First-principles data

According to PBEsol, Cr1 Nb1 O10 S2 [No. 75] (+1% uniaxial strain parallel to [100]) has a lattice parameter c of 3.820 angstrom, a ρ_calc of 3.829 g cm⁻³, a mean NN distance of 1.580 angstrom, a minimum first-shell coordination distance d_min of Nb of 1.901 angstrom, a longest center-to-vertex distance in the Nb coordination polyhedron of 2.041 angstrom and a mean ε_trans of -0.020 %.